Simulation summary

Compound & Functional & Remark & Mass per unit volume [g cm⁻³] & Elastic modulus (E) [GPa] & Mean number of nearest neighbours & Average nearest-neighbor bond length [Å] & Energy of formation ΔE$_f$ [eV atom⁻¹] \\
\hline
melt-quenched amorphous Ge$_{40}$Te$_{60}$ & r²SCAN+rVV10 & a learned potential made the glass & 5.505 & 25.1 & 2.84 & 2.710 & 0.0594 \\